Ru(0001), with a quarter layer of O in hcp hollows (2×2), band of the C-H stretch of CH3 bonded to C (the higher in wavenumber of 2 such; one mode per cell) at the reacting site after the step ZnEt2 → ZnEt* + Et*, simulation cell of 1.0 nm² by r2SCAN+rVV10 (remark: not checked against measurements; the product may have lower forms) → integrated IR absorption intensity per cell, polarised along the surface normal 0.7 km/mol
zincblende ZnS(110) surface with one H2S adsorbed per surface Zn atom and 1/3 of the molecules dissociated to SH + H, band of the rock of SH2 bonded to Zn (mixed with the wag of SH2 bonded to Zn; the lower in wavenumber of 2 such; one mode per cell) at the reacting site after the step S-H* + HfCl4 → S-HfCl3* + HCl, simulation cell of 1.2 nm² by rev-vdW-DF2 (remark: not checked against measurements; the product may have lower forms) → integrated IR absorption intensity per cell, polarised along the surface normal 0.0 km/mol